Computed values

We ran r2SCAN+rVV10 on one Ne atom in SnO2 with an amorphous structure (at one cell's bottleneck, in a ring of 5 Sn and 5 O atoms, centred 1.67 Å from the nearest atom of the undisturbed glass, closest contact Ne to O 2.22 Å, at the transition state) (remark: a learned potential made the glass) and found that its highest harmonic frequency of the guest (host atoms fixed) is 400 cm^-1 and its guest harm. vib. freq. (2nd highest, glass fixed) is 270 cm^-1.
When one Ar atom in amorphous LaAlO3 (at one cell's bottleneck, in a ring of 1 Al, 4 La and 5 O atoms, centred 1.65 Å from the nearest atom of the undisturbed glass, closest contact Ar to O 2.60 Å, at the transition state) is calculated with r2SCAN+rVV10 (remark: a learned potential made the glass; bonds of the glass change), the highest harmonic frequency of the guest (host atoms fixed) is 250 cm^-1 and the guest harm. vib. freq. (2nd highest, glass fixed) is 170 cm^-1.
We ran r2SCAN+rVV10 on one Kr atom in Al3O3N with an amorphous structure (most stable site in a single supercell, center 1.05 Å from the nearest unperturbed host atom, shortest guest–host distance d(Kr–Al) = 2.58 Å, static) (remark: a learned potential made the glass; bonds of the glass change) and found that its highest harmonic frequency of the guest (host atoms fixed) is 170 cm^-1, its guest harm. vib. freq. (2nd highest, glass fixed) is 130 cm^-1 and its ω_harm of the guest (3rd highest mode, fixed host) is 90 cm^-1.
When one Kr atom in Ga2O3 with an amorphous structure (most stable site in a single supercell, center 1.38 Å from the nearest unperturbed host atom, shortest guest–host distance d(Kr–O) = 2.78 Å, static) is calculated with r2SCAN+rVV10 (remark: a learned potential made the glass; bonds of the glass change), the highest harmonic frequency of the guest (host atoms fixed) is 160 cm^-1, the guest harm. vib. freq. (2nd highest, glass fixed) is 90 cm^-1 and the ω_harm of the guest (3rd highest mode, fixed host) is 70 cm^-1.
We ran r2SCAN+rVV10 on one NH3 molecule in hydrogenated amorphous silicon carbonitride (a-SiCN:H, 21 at.% H, Si46N32C26H28 cell) (at one cell's bottleneck, in a ring of 7 Si, 2 C and 5 N atoms, centred 1.33 Å from the nearest atom of the undisturbed glass, closest contact H to H 1.70 Å, at the transition state) (remark: the glass is a bond-switching model; bonds of the glass change; for the intact gas, which may also react with the glass; counted from a lower form of the glass; a lower path may be missing) and found that its highest harmonic frequency of the guest (host atoms fixed) is 3630 cm^-1, its guest harm. vib. freq. (2nd highest, glass fixed) is 3500 cm^-1, its ω_harm of the guest (3rd highest mode, fixed host) is 3400 cm^-1, its 4th highest harmonic frequency from the guest-only partial Hessian is 1640 cm^-1, its 5th highest harmonic frequency from the guest-only partial Hessian is 1620 cm^-1 and its 6th highest harmonic frequency from the guest-only partial Hessian is 1140 cm^-1.
We ran r2SCAN+rVV10 on one H2O molecule in GeSe with an amorphous structure (at the top of the barrier in one periodic cell's bottleneck, closest contact 2.19 Å between H of the gas and Se of the glass, opening centred 1.66 Å from the nearest atom of the undisturbed structure) (remark: a learned potential made the glass; a lower path may be missing) and found that its 7th highest harmonic frequency from the guest-only partial Hessian is 270 cm^-1 and its 8th highest harmonic frequency from the guest-only partial Hessian is 190 cm^-1.
We ran r2SCAN+rVV10 on one triplet O2 molecule in CaMgSi2O6 with an amorphous structure (at one cell's bottleneck, in a ring of 2 Ca, 1 Mg, 4 Si and 7 O atoms, centred 2.2 Å from the nearest atom of the undisturbed glass, closest contact O to O 2.40 Å, at the transition state) (remark: a learned potential made the glass; bonds of the glass change; the search can miss sites where the gas takes an electron or reacts) and found that its highest harmonic frequency of the guest (host atoms fixed) is 1530 cm^-1, its guest harm. vib. freq. (2nd highest, glass fixed) is 280 cm^-1, its ω_harm of the guest (3rd highest mode, fixed host) is 250 cm^-1, its 4th highest harmonic frequency from the guest-only partial Hessian is 210 cm^-1 and its 5th highest harmonic frequency from the guest-only partial Hessian is 170 cm^-1.
We ran r2SCAN+rVV10 on one Cl2 molecule in ordinary-density a-SiO2 constructed with a bond-switching algorithm (at one cell's bottleneck, in a ring of 8 Si and 8 O atoms, centred 2.34 Å from the nearest atom of the undisturbed glass, closest contact Cl to O 2.75 Å, at the transition state) (remark: the glass is a bond-switching model) and found that its highest harmonic frequency of the guest (host atoms fixed) is 560 cm^-1, its guest harm. vib. freq. (2nd highest, glass fixed) is 220 cm^-1, its ω_harm of the guest (3rd highest mode, fixed host) is 170 cm^-1, its 4th highest harmonic frequency from the guest-only partial Hessian is 140 cm^-1 and its 5th highest harmonic frequency from the guest-only partial Hessian is 70 cm^-1.
When one Ne atom in amorphous La2Si2O7 (at one cell's lowest site, centred 2.39 Å from the nearest atom of the undisturbed glass, closest contact Ne to O 2.57 Å, at rest) is calculated with r2SCAN+rVV10 (remark: a learned potential made the glass), the highest harmonic frequency of the guest (host atoms fixed) is 200 cm^-1, the guest harm. vib. freq. (2nd highest, glass fixed) is 150 cm^-1 and the ω_harm of the guest (3rd highest mode, fixed host) is 120 cm^-1.
When one Cl2 molecule in GeS2 with an amorphous structure (most stable site in a single supercell, center 1.41 Å from the nearest unperturbed host atom, shortest guest–host distance d(Cl–S) = 2.76 Å, static) is calculated with r2SCAN+rVV10 (remark: a learned potential made the glass; for the intact gas, which may also react with the glass), the highest harmonic frequency of the guest (host atoms fixed) is 390 cm^-1, the guest harm. vib. freq. (2nd highest, glass fixed) is 150 cm^-1, the ω_harm of the guest (3rd highest mode, fixed host) is 140 cm^-1, the 4th highest harmonic frequency from the guest-only partial Hessian is 90 cm^-1, the 5th highest harmonic frequency from the guest-only partial Hessian is 80 cm^-1 and the 6th highest harmonic frequency from the guest-only partial Hessian is 40 cm^-1.
We ran r2SCAN+rVV10 on one Kr atom in Si22C22O33H66 supercell representing low-k OSG (SiCOH) with one terminal methyl per Si (at the top of the barrier in one periodic cell's bottleneck, closest contact 2.78 Å between Kr of the gas and H of the glass, opening centred 1.68 Å from the nearest atom of the undisturbed structure) (remark: the glass is a bond-switching model; what the saddle joins is unconfirmed; the top is approximate, as no saddle converged) and found that its highest harmonic frequency of the guest (host atoms fixed) is 110 cm^-1 and its guest harm. vib. freq. (2nd highest, glass fixed) is 70 cm^-1.
When one CH4 molecule in TiSi2O6 with an amorphous structure (most stable site in a single supercell, center 3.2 Å from the nearest unperturbed host atom, shortest guest–host distance d(H–O) = 2.72 Å, static) is calculated with r2SCAN+rVV10 (remark: a learned potential made the glass), the 7th highest harmonic frequency from the guest-only partial Hessian is 1320 cm^-1, the 8th highest harmonic frequency from the guest-only partial Hessian is 1310 cm^-1, the 9th highest harmonic frequency from the guest-only partial Hessian is 1300 cm^-1, the 10th highest harmonic frequency from the guest-only partial Hessian is 220 cm^-1, the 11th highest harmonic frequency from the guest-only partial Hessian is 160 cm^-1 and the 12th highest harmonic frequency from the guest-only partial Hessian is 150 cm^-1.